Formula & System & Method & Remark & Result \\
\hline
interstitial carbon near the 4H-SiC(1-100)/SiO2 interface & in a-SiO2 0.6 Å from interface 2, nearest neighbours 1 C + 1 O when q = +2, 1 C + 2 Si when q = -2 & HSE06 & one site in one model; this method missed its lab check & vertical charge transition level (charge 0 to -1) above the valence-band maximum of 4H-SiC 3.63 eV; relaxation energy after the vertical transition from charge 0 to -1 0.69 eV; vertical charge transition level (charge -1 to 0) above the valence-band maximum of 4H-SiC 1.93 eV; relaxation energy after the vertical transition from charge -1 to 0 1.00 eV; configuration coordinate displacement ΔQ for the 0/-1 transition 2.9 amu^½ Å \\
V_C near the Al2O3/4H-SiC(0001) interface & SiC side of interface 1 between Si-face 4H-SiC(0001) and Al2O3, depth 1.4 Å, site with bonds to 4 Si & HSE06 & one site in one model; a metastable level; this method missed its lab check; includes rebonding & vertical charge transition level (charge -1 to -2) above the valence-band maximum of 4H-SiC 3.53 eV; relaxation energy after the vertical transition from charge -1 to -2 0.81 eV; vertical charge transition level (charge -2 to -1) above the valence-band maximum of 4H-SiC 1.98 eV; relaxation energy after the vertical transition from charge -2 to -1 0.74 eV; configuration coordinate displacement ΔQ for the -1/-2 transition 2.7 amu^½ Å \\